Simulation summary

Crystal; Space group; Method; Total magnetic moment per atom [μB/atom]
RbKZnBr4; Cmcm; r2SCAN; 0.00
LuIr2In; Fm-3m; r2SCAN; 0.00
Li2WO4·H2O; Pna2_1; r2SCAN+rVV10; 0.00
VNiGa; F-43m; r2SCAN; 0.00
CsZnSb; P4/nmm; r2SCAN; 0.00
NaAcRe2O6; Pmn2_1; r2SCAN; 0.00
Be3N2; P63/mmc; PBE; 0.00
MnFeSe2; P-4m2; r2SCAN; 2.25
CsGaSiS4; I222; PBE; 0.00
BeAl2Te4; I-4; HSEsol; 0.00
Fe2CoPt; P4/mmm; r2SCAN+rVV10; 0.00
Li3Cd; Pm-3m; r2SCAN; 0.00